{"compound": "wurtzite AlN", "space_group": "P63mc", "system": "Na on Al's site, charge -1, spin 1/2, about Cs symmetry, nucleus: Al with 4 N at 1.87 to 1.91 Å, 1.91 Å from the atom with the most spin", "method": "PBEsol on HSE06 geometries", "e²qQ/h of ²⁷Al [MHz]": 4.99, "local spin population from Voronoi analysis [electrons]": 0.002}
{"compound": "α-aluminum(III) oxide", "space_group": "R-3c, No. 167", "system": "nearest-neighbor C_O–C_O pair, charge -1, spin 1/2, about C1 symmetry, nucleus: Al with 3 O at 1.79 to 1.84 Å and 2 C at 1.93 to 1.95 Å, 1.95 Å from the atom with the most spin", "method": "DD-PBE0 on HSE06 geometries", "e²qQ/h of ²⁷Al [MHz]": -12.9, "local spin population from Voronoi analysis [electrons]": 0.095}